Computed values

With r2SCAN, we obtain for a phosphorus-for-oxygen substitution in scandium oxide fluoride [Pnma, No. 62] (site fraction 1/16) a total spin magnetic moment of the cell of 1 μ_B and a largest atomic spin magnetic moment of 0.491 μ_B.
With HISS, we obtain for a (10-11)-oriented MgCoO3 surface [R-3, No. 148] (slab thickness = 8.1 Å) a computed band gap of 3.3 eV.
Calculations on a neutral vacant magnesium site in MgScCu4 [F-43m, No. 216] (periodic cell with 48 atoms) with r2SCAN yield an average outward displacement of the defect's nearest neighbors of -0.025 angstrom and a largest displacement magnitude among host-lattice atoms of 0.195 angstrom.
With r2SCAN, we obtain for a (1 0 0)-oriented La3Bi2Te surface [Immm, No. 71] (slab thickness = 9.2 Å) a mean density of states in a window of roughly ±0.2 eV centred on EF of 0.566 states/eV per atom.
Calculations on BeZnGe2As4 [I-4, No. 82] with PET-MAD-S 1.6+D3(BJ) (machine-learned potential) yield a formation energy of -0.2 eV/atom.
Calculations on the (100) surface of Gd2CuO4 [I4/mmm] (3.9 Å film) with PBEsol+DMFT yield a largest long-lived d-shell local moment in the paramagnetic state of 0.079 μ_B, a maximum short-time (τ = 0) d-shell moment of 0.626 μ_B and a quasiparticle mass renormalization of 1.146.
Calculations on a zirconium-for-gallium substitution (site 1 of 3) in Ga7Te10 [R32, No. 155] (site fraction 1/14) with LDA yield a total spin magnetic moment of the cell of 1.001 μ_B and a largest atomic spin magnetic moment of 0.367 μ_B.
With PBEsol, we obtain for a (0 0 1)-oriented Co4CuSe8 surface [F-43m, No. 216] (slab thickness = 9.8 Å) an E_vac − EF of 5.2 eV.